A boron interstitial defect in 4H-SiC (4H, q = +3, without phonon-carrier scattering, n_def = 1×10²⁰ cm⁻³) was studied in PBEsol (partly with r²SCAN force constants) + T-matrix and Boltzmann transport (remark: the same calculation in r2SCAN missed its lab check on dopants that give free carriers; the defect's scattering is probably a little low; from a small supercell, whose images affect the defect strongly), where its mean phonon-defect scattering rate (2 THz) equals 0.029 ns⁻¹, its mean phonon-defect scattering rate (3 THz) equals 0.17 ns⁻¹, its mean phonon-defect scattering rate (4 THz) equals 0.68 ns⁻¹, its mean phonon-defect scattering rate (6 THz) equals 6.0 ns⁻¹, its mean phonon-defect scattering rate (8 THz) equals 74 ns⁻¹ and its mean phonon-defect scattering rate (12 THz) equals 180 ns⁻¹.